Computed values

[r²SCAN+rVV10 with HSE06 band edges] P21/m TiS3(001) on R-3c Al2O3(01-12), fit 2: valence offset (film less substrate) = 1.72 eV, conduction offset (film less substrate) = -5.39 eV
[r²SCAN+rVV10 with HSE06 band edges] Ibam Ba2ZnSb2(110) on I4/mcm TlSe(100): valence offset (film less substrate) = 0.506 eV, conduction offset (film less substrate) = 0.598 eV
[r²SCAN+rVV10 with HSE06 band edges] cadmium selenide (110) (F-43m)/aluminum antimonide (110) (F-43m): valence offset (film less substrate) = -1.11 eV, conduction offset (film less substrate) = -1.28 eV
[r²SCAN+rVV10 with HSE06 band edges] R-3c AlF3(01-12) on Fd-3m Lu2Ti2O7(100): valence offset (film less substrate) = -4.95 eV, conduction offset (film less substrate) = 1.52 eV